Simulation summary

Task: estimate the DFT (r2SCAN) result for Mg2InC (P4/mmm).
Answer: volume 20 Å³ per atom

Q: What does r²SCAN+rVV10 give for SnIn2CdAs4(001) surface (I-4)?
A: The surface energy is 0.8 J/m².

Q: What does DFT (r2SCAN) give for SnInNb2 (Pmm2)?
A: The formation energy is 0.0 eV per atom.

Q: What does r²SCAN+rVV10 give for SnInBSe5 (P-1)?
A: The density is 5.30 g/cm³, the energy above competing phases is 37 meV/atom and the cohesive energy is 3.64 eV/atom.

Q: What does DFT (r2SCAN) give for Zn5O4 (I-4)?
A: The formation energy is -1.4 eV per atom.

Q: What does DFT (r2SCAN) give for PtNiCo6 (Fm-3m)?
A: The density is 10.94 g/cm³, the energy above competing phases is 49 meV/atom, the cohesive energy is 4.86 eV/atom and the states at Fermi level is 0.69 per eV per atom.

Q: What does r²SCAN+rVV10 give for RhCoFeSbAs4 (Pc)?
A: The largest atomic moment is 2.42 μB, the magnetisation is 0.00 T, the size of the spin polarisation at Fermi level is 0.00 % and the lead of parallel spins over the best other order is -39 meV per magnetic atom.

Q: What does DFT (r2SCAN) give for InGaO (P63/mmc)?
A: The volume is 19 Å³ per atom.

Task: estimate the r²SCAN+rVV10 result for BeAl2Ge2As4 (P1).
Answer: density 4.39 g/cm³, energy above competing phases 15 meV/atom and cohesive energy 3.89 eV/atom

Q: What does r²SCAN+U give for NiZnCu2O5 (P-1)?
A: The volume is 10 Å³ per atom.

Q: What does DFT (r2SCAN) give for the (103) surface of Co2CuAl3 (P4/mmm)?
A: The work function is 4.8 eV.

Q: What does r²SCAN+rVV10 give for Pb2TiVO6 (I4mm)?
A: The density is 7.85 g/cm³, the energy above competing phases is 8 meV/atom and the cohesive energy is 5.70 eV/atom.